| crystal | symmetry | system | theory | result |
|---|---|---|---|---|
| rhombohedral CrGe5Te6Se | R3m, #160 | double counting: fixed, bands: r2scan, kelvin: 600 | r2SCAN+DMFT at 600 K with a fixed double counting | resistivity's change with a tenth of the assumed scattering rate 83 % |
| orthorhombic magnesium orthogermanate (Mg2GeO4) | Imma, #74 | - | r2SCAN | net magnetic moment 0.00 μB/atom |